First-principles data

| Compound | Case | Method | Remark | Lattice parameter a [Å] | c-axis lattice constant [Å] |
|---|---|---|---|---|---|
| h-BN-like Al$_{0.67}$Sc$_{0.33}$N with 16.7% Ga substitution on the cation sublattice, layers constrained to be planar | ε$_{xx}$ = ε$_{yy}$ = +1% referred to the wurtzite phase's (0001) plane, one SQS realization, Al$_{24}$Sc$_{16}$Ga$_8$N$_{48}$ | DFT (LDA) | not checked against measurements | 3.282 | 4.451 |